Simulation summary

* HfRhPt$_6$ in P4/mmm: r2SCAN intensity reflection coefficient at 450 nm 63 %, intensity reflection coefficient at 550 nm 63 %, intensity reflection coefficient at 633 nm 59 %, intensity reflection coefficient at 650 nm 58 %
* LaZn2GaGe in P4/nmm: r2SCAN intensity reflection coefficient at 450 nm 56 %, intensity reflection coefficient at 550 nm 56 %, intensity reflection coefficient at 633 nm 56 %, intensity reflection coefficient at 650 nm 55 %
* NaBaRh$_4$P$_4$ in Cmmm: r2SCAN intensity reflection coefficient at 450 nm 40 %, intensity reflection coefficient at 550 nm 37 %, intensity reflection coefficient at 633 nm 37 %, intensity reflection coefficient at 650 nm 37 %
* BaSr$_5$Mg$_6$ in Cmmm: r2SCAN intensity reflection coefficient at 450 nm 58 %, intensity reflection coefficient at 550 nm 60 %, intensity reflection coefficient at 633 nm 51 %, intensity reflection coefficient at 650 nm 51 %
* ScAgAu3 in Cm: r2SCAN intensity reflection coefficient at 450 nm 54 %, intensity reflection coefficient at 550 nm 55 %, intensity reflection coefficient at 633 nm 59 %, intensity reflection coefficient at 650 nm 59 %
* Y$_3$Mg$_3$Au$_2$Zn in P-62m: r2SCAN intensity reflection coefficient at 450 nm 58 %, intensity reflection coefficient at 550 nm 63 %, intensity reflection coefficient at 633 nm 67 %, intensity reflection coefficient at 650 nm 66 %
* Ti$_4$Ir$_5$Cu in P4/mmm: r2SCAN intensity reflection coefficient at 450 nm 55 %, intensity reflection coefficient at 550 nm 53 %, intensity reflection coefficient at 633 nm 51 %, intensity reflection coefficient at 650 nm 51 %
* Co$_2$NiPdAl$_4$ in R-3m: r2SCAN intensity reflection coefficient at 450 nm 42 %, intensity reflection coefficient at 550 nm 43 %, intensity reflection coefficient at 633 nm 39 %, intensity reflection coefficient at 650 nm 38 %
* TiMoAl$_2$ in P4/mmm: r2SCAN intensity reflection coefficient at 450 nm 49 %, intensity reflection coefficient at 550 nm 58 %, intensity reflection coefficient at 633 nm 59 %, intensity reflection coefficient at 650 nm 59 %
* YbGa5 in I4/mmm: r2SCAN intensity reflection coefficient at 450 nm 61 %, intensity reflection coefficient at 550 nm 61 %, intensity reflection coefficient at 633 nm 60 %, intensity reflection coefficient at 650 nm 61 %
* V3S4 in P63/m: r2SCAN intensity reflection coefficient at 450 nm 31 %, intensity reflection coefficient at 550 nm 31 %, intensity reflection coefficient at 633 nm 32 %, intensity reflection coefficient at 650 nm 33 %
* Hf$_3$Cu$_2$Al$_7$ in R-3m: r2SCAN intensity reflection coefficient at 450 nm 56 %, intensity reflection coefficient at 550 nm 59 %, intensity reflection coefficient at 633 nm 57 %, intensity reflection coefficient at 650 nm 58 %